DFT results

LDA run on MoTe2, nanosheet, ΔL/L_0 = +1.6% along the in-plane direction orthogonal to a shortest lattice vector, other dimensions clamped (remark: without LO-TO splitting) finished: highest zone-center phonon = 294 cm-1
HSE06@PBE run on GaAl5P6 in Cm finished: computed band gap = 2.29 eV
HSE06@PBE run on BeBrCl in No. 55 finished: computed band gap = 6.87 eV
PBEsol run on MgZn5S4Te2 in P3m1, +1.5% biaxial strain in the (0001) plane (remark: doubtful: the gap is so narrow that the bands may be inverted) finished: hole mass (harmonic mean over directions) = 0.358 m_e
PBEsol run on Hf2Zr3O10 in No. 12, sheared by +4.5% between the [001] and [010] axes finished: energy relative to the unstrained cell = 4.784 meV/atom, shear stress = 3.185 GPa
PBEsol run on Ba2LaCu2InO7 in Pmm2 (remark: doubtful) finished: density of states within about 0.4 eV of the Fermi level = 0.142 states/eV per atom
optB88-vdW run on LuGa2AlS6 in No. 146 finished: formation energy = -1.21 eV/atom
PBE run on Pb2SnTiO6 in R3m, +1% biaxial strain in the (0001) plane finished: lattice constant a = 5.800 Å, lattice constant c = 14.12 Å, density = 8.202 g/cm³, mean distance to the nearest neighbour = 2.091 Å, shortest distance from O to its first shell of neighbours = 1.921 Å, longest distance from O to its first shell of neighbours = 2.160 Å
PBEsol run on Pb2HfZrO6 in P4/mmm (remark: doubtful) finished: electron effective mass = 0.26 m_e
PBEsol run on Ba2BiTaO6 in R-3 finished: formation energy = -2.63 eV/atom
MACE-MPA-0 (machine-learned potential) run on Sr2HfTaO6 in No. 87 finished: volume = 13.6 Å³/atom
PBEsol run on IrNiCu2 in No. 99 (remark: without LO-TO splitting) finished: highest zone-center phonon = 270 cm-1
LDA run on BaCaHf2O6 in No. 123 (remark: doubtful) finished: hole mass (harmonic mean over directions) = 1.198 m_e
MACE-MPA-0 (machine-learned potential) run on ZrTiO4 in F-43m finished: formation energy = -3.19 eV/atom [experimental value: ZrTiO4 (Pbcn): formation enthalpy = -2024.1 kJ/mol (298 K)]
PBEsol run on ThOs2Si2 in No. 139 (remark: without LO-TO splitting) finished: highest zone-center phonon = 398 cm-1
PBE run on ReMn2Cu3Al6 in C2/m, +4.5% uniaxial strain along [001] finished: longest distance from Mn to its first shell of neighbours = 3.442 Å, mean transverse strain = -1.325 %